## amorphous InGaZnO4 of low density (5.53 g/cm³), hydroxyl's H at interstitial H (charge -1; with two electrons trapped on metals)
r²SCAN results
remark: such values missed their lab check, which had only other elements; a learned potential made the glass; some sites may ionize in a larger cell; some sites aren't minima in HSE06; most sites include a lasting rearrangement of the glass; most sites are probably less stable than at charge +1
size of the quadrupole coupling C_Q of ²H (mean over the 3 sites where its O is bonded to 3 In): 0.257 MHz
mean magnitude of the ²H quadrupolar coupling constant C_Q over the 4 sites whose O is bonded to 1 In and 1 Ga: 0.217 MHz
size of the quadrupole coupling C_Q of ²H (mean over the 3 sites where its O is bonded to 1 In, 1 Ga and 1 Zn): 0.256 MHz
mean magnitude of the ²H quadrupolar coupling constant C_Q over the 3 sites whose O is bonded to 1 In and 1 Zn: 0.264 MHz